HSE06 (CP2K, on relaxed structures) run on Si migration along the Si⁰–Si²⁺–O path at a rough Si(001)/SiO2 interface (entry 30, Si–Si bond length 2.35 Å, Si–O–Si bond angle 144°) finished: formation energy referenced to the atom in crystalline Si = 4.33 eV
HSE06 run on Ge hopping along Si⁰-Si²⁺-O at a Si(001)/SiO2 interface, model A (entry 47: Si-Si 2.36 Å, Si-O-Si 147°) finished: formation energy referenced to the atom in crystalline Si = 3.82 eV, reaction energy of the hop = -0.450 eV, migration barrier = 0.41 eV